Calculations on rhombohedral ZnSb<sub>2</sub>Se (R3m, rhombohedral) (lattice parameters set to ZnSb<sub>2</sub>Te values) with PBEsol+D3 yield a softest optical mode frequency at q = 0 (negative if unstable) of 32.84 1/cm.
With r²SCAN+rVV10, we obtain for orthorhombic TeO<sub>2</sub>F<sub>2</sub> (Pmm2, orthorhombic) (lattice parameters set to WO<sub>2</sub>F<sub>2</sub> values) an avg. NN distance r<sub>NN</sub> of 1.876 angstrom and a mean Te-site bond distance (CN = 4) of 1.879 angstrom.
Calculations on rhombohedral GaAu<sub>2</sub>Sb (R3m, rhombohedral) with r2SCAN yield a cell volume per atom of 21 Å^3/atom.
Calculations on orthorhombic AgPt<sub>3</sub>Mo<sub>4</sub> (Cmm2, orthorhombic) with PBEsol yield a near-Fermi-level density of states (DOS, window half-width ≈ 0.2 eV) of 0.671 states/eV per atom, a Voigt–Reuss–Hill shear modulus of 126.8 GPa, a VRH-averaged elastic modulus E of 330.2 GPa, a polycrystalline Poisson's ratio ν (Hill average) of 0.302, a polycrystalline longitudinal sound velocity of 5.484 km/s and a shear sound speed (polycrystalline) of 2.922 km/s.
With BLYP, we obtain for rhombohedral ScAsS<sub>3</sub> (R3c, rhombohedral) a m<sub>e</sub>* of 1.26 m0.
Calculations on triclinic Nb<sub>2</sub>CuO<sub>6</sub> (P-1, triclinic) with optPBE-vdW (remark: not the ground state) yield a magnetization M of 0.1 μ_B/atom.
Calculations on trigonal Zn<sub>3</sub>Cd<sub>2</sub>MgO<sub>6</sub> (P3m1, trigonal) with PBEsol+D3(BJ) yield a cell volume per atom of 13 Å^3/atom.
Calculations on monoclinic AlYN<sub>2</sub> (C2/m, monoclinic) with HSE06 yield a calculated smallest direct gap of 3.104 eV.
With PBEsol, we obtain for tetragonal Al<sub>5</sub>PtIr<sub>4</sub> (P4/mmm, tetragonal) a C33 of 263.6 GPa, a C44 of 118.5 GPa, a polycrystalline Poisson's ratio ν (Hill average) of 0.317, a polycrystalline longitudinal sound velocity of 5.206 km/s, a shear sound speed (polycrystalline) of 2.694 km/s and a Debye temperature from elastic wave velocities of 376.2 K.
Calculations on hexagonal La<sub>2</sub>TeSeH<sub>2</sub> (P-6m2, hexagonal) with PET-OMat-S (machine-learned potential) yield a C44 of 43.46 GPa, a polycrystalline Poisson's ratio ν (Hill average) of 0.232, a polycrystalline longitudinal sound velocity of 4.327 km/s, a shear sound speed (polycrystalline) of 2.556 km/s and a Debye temperature from elastic wave velocities of 303.5 K.
With r2SCAN, we obtain for hexagonal Al<sub>2</sub>AuAgO<sub>4</sub> (P-6m2, hexagonal) (under uniaxial strain of +1% in the [0001] direction) a cell volume per atom of 11 Å^3/atom.
Calculations on tetragonal AlHf<sub>5</sub>N<sub>4</sub> (I4/m, tetragonal) (under an applied pressure of 6 GPa) with r²SCAN+SOC yield a cell volume per atom of 13 Å^3/atom.